First-principles data

| formula | symmetry | functional | result | experiment |
|---|---|---|---|---|
| Fe3Co4 | C2/m | r2SCAN | ΔEf -0.14 eV/atom | - |
| La2SbO5 | P-1 | r²SCAN+rVV10 | volumetric mass density 6.28 g/cm³; signed distance to the hull of all other phases (positive above) 75 meV per atom | - |
| delta-Ni2Al3 | P-3m1 | r2SCAN | ΔEf -0.64 eV/atom | formation enthalpy -282.4 kJ/mol (hexagonal, 298 K) |
| Be2(BO3)F | R32 | r2SCAN | bulk modulus 132 GPa | - |